Q: What does Boltzmann transport at a constant relaxation time (r2SCAN's bands fitted to HSE06's, with spin-orbit coupling) give for ordered BiI$_{0.5}$Cl$_{0.5}$ (space group C2/m, #12) (temperature: 600, bands: hse06, doping: 20)?
A: The Seebeck coefficient with 10²⁰ electrons per cm³ at 600 K from the bands alone is -88 μV/K, the conductivity mass with 10²⁰ electrons per cm³ at 600 K is 0.27 mₑ, the complexity factor with 10²⁰ electrons per cm³ at 600 K is 1.4, the peak power factor with electrons at 600 K for 10 fs is 8.8 μW/(cm K²), the peak power factor with electrons at 600 K for 10 fs along the best axis is 21.0 μW/(cm K²) and the ratio of the best axis's peak power factor with electrons at 600 K to the worst axis's at that doping is 10.6.

Task: estimate the r²SCAN result for Ba$_{5}$Ta$_{4}$O$_{15}$ (space group P-3m1, #164).
Answer: electronic permittivity 4.39, lowest optical vibration at Γ 66 cm⁻¹, highest vibration at Γ, with the longitudinal shift 867 cm⁻¹ and mean frequency of the polar vibrations 113 cm⁻¹

Task: estimate the r2SCAN+rVV10 result for KLiO (space group Cmce).
Answer: asymmetry η of the gradient at Li 0.31 and quadrupole coupling of ⁷Li 0.616 MHz

Q: What does r2SCAN+rVV10 give for LaPaO4 (space group R-3m)?
A: The magnetic moment is 0.00 μB/atom.

Task: estimate the r²SCAN result for Sc$_{3}$SnC (space group Pm-3m, #221).
Answer: least plasma energy over polarisations 3.01 eV, share of sunlight that a flat surface absorbs 55 %, plasmonic quality −ε1/ε2 at 633 nm 0.00, reflectance at 633 nm 47 %, transmittance of daylight through a film 10 nm thick 27 % and contrast of the reflectance between polarisations at 633 nm 0 points

Task: estimate the r²SCAN result for Cs$_{3}$CaF$_{5}$ (space group Immm, #71).
Answer: magnetic moment 0.00 μB/atom

Task: estimate the HSE result for LiAuC2 (space group P-6m2).
Answer: calculated least direct gap 2.47 eV

Q: What does time-dependent r2SCAN give for fluorite-type PtAl$_{2}$ (space group Fm-3m, #225)?
A: The main peak of electron energy loss by TDDFT is 18.6 eV.

Q: What does r²SCAN give for NaTi2N3 (space group I4/mmm)?
A: The electron effective mass is 0.37 m_e.

Q: What does r²SCAN give for CaPt$_{2}$Zn$_{2}$ (space group I4/mmm, #139)?
A: The volume is 18.6 Å³/atom.

Q: What does r2SCAN+rVV10 give for K4HfTe3Cl2 (space group Cmcm)?
A: The density is 3.94 g/cm³, the energy above competing phases is 34 meV/atom and the cohesive energy is 3.64 eV/atom.

Q: What does r²SCAN give for SrCuAsN (space group P4/nmm)?
A: The formation energy is -0.60 eV/atom.

Task: estimate the linear response in PBEsol result for BaRh$_{3}$Ga$_{2}$ (space group P6/mmm, #191).
Answer: electron-phonon coupling λ 0.43

Task: estimate the r2SCAN+rVV10 result for Na$_{2}$LiRhH$_{6}$ (space group P-3m1, #164).
Answer: magnetic moment 0.00 μB/atom

Task: estimate the HSE result for TlAgS (space group Pnma, #62).
Answer: magnetic moment 0.00 μB/atom

Task: estimate the r2SCAN+rVV10 result for RbOs2O8I (space group P63/mmc).
Answer: magnetic moment 0.00 μB/atom